[r2SCAN molecular dynamics] MgO(100) with 2 Cl substituted for each O at 0.7 per nm², from the bare surface, recoil ejection of Mg from the surface, kick along the outward normal to the Mg atom, which has 4 Mg-O and 1 Mg-Cl bonds to the surface and lies 2.45 Å below the highest atom, 1.41 nm² cell at 0 K (remark: not checked against measurements; it passes close to another atom; from the kinematics of one elastic head-on hit from behind, so not a sputtering threshold): minimum He ion energy needed to transfer the threshold recoil energy = 25.1 eV, minimum Ne ion energy needed to transfer the threshold recoil energy = 12.3 eV, minimum Ar ion energy needed to transfer the threshold recoil energy = 12.9 eV, minimum Kr ion energy needed to transfer the threshold recoil energy = 17.5 eV, minimum Xe ion energy needed to transfer the threshold recoil energy = 23.1 eV, electron energy at which the maximum energy transfer T_max equals the threshold recoil energy = 121 keV